crystal; case; theory; remark; energy barrier to attain the tetragonal phase [meV per formula unit]
polar orthorhombic (Pca21) ZrO2 with Al on 6.25% of the cation sites and compensating vacancies on 1.56% of the O sites; (111) film at +2% biaxial strain, one quasi-random Zr30Al2O63 cell, uniform polarization reversal through the tetragonal structure; HSE06 on r2SCAN+rVV10 geometries; "not checked against measurements; the polar phase is strongly distorted; the tetragonal structure is distorted; the reversed state isn't stable"; 19.1
Pca2_1 HfO2:(Al,Ce) with 12.5% Al and 6.25% Ce on the cation sublattice and 3.12% charge-compensating V_O on the O sublattice; fully relaxed, one Hf26Al4Ce2O62 SQS, uniform switching through the tetragonal P4_2/nmc structure; HSE06 on r2SCAN+rVV10 geometries; "not checked against measurements; the tetragonal structure is distorted; the reversed state isn't stable"; 12.8
Pca2_1 ZrO2:(Al,Ge) with 6.25% Al and 3.12% Ge on the cation sublattice and 1.56% charge-compensating V_O on the O sublattice; fully relaxed, one Zr29Al2GeO63 SQS, uniform switching through the tetragonal P4_2/nmc structure; r2SCAN+rVV10; "not checked against measurements; the polar phase is strongly distorted; the reversed state isn't stable"; 4.8
polar orthorhombic (Pca21) Hf0.5Zr0.5O2 with Mg on 3.12% of the cation sites and compensating vacancies on 1.56% of the O sites; (111) epitaxial film, biaxial strain of +3%, alloy modelled by one Zr16Hf15MgO63 SQS, spatially uniform switching via a tetragonal structure; HSE06 on r2SCAN+rVV10 geometries; "not checked against measurements; the tetragonal structure is distorted; the reversed state isn't stable"; 20.0